| Crystal | Symmetry | Case | Theory | Remark | Result |
|---|---|---|---|---|---|
| AlSc | Pm-3m, No. 221 | freestanding 0.6-nm-diameter nanowire oriented along the [100] direction, 5-atom Al$_3$Sc$_2$ repeat unit | RPBE on rescaled r²SCAN geometries | this method missed its lab check on elements' work functions | Φ 3.55 eV |
| surface reaction CH$_3$CH$_2$OH* → CH$_3$CHOH* + H* on the (110) face of molybdenum with 1.1 preadsorbed C6H5CH3 per nm² | - | periodic surface cell of 1.75 square nanometres | RPBE//rev-vdW-DF2 | the clean surface's cell may differ in width | change in apparent activation energy relative to the clean surface, both measured from the gas phase 0.11 eV |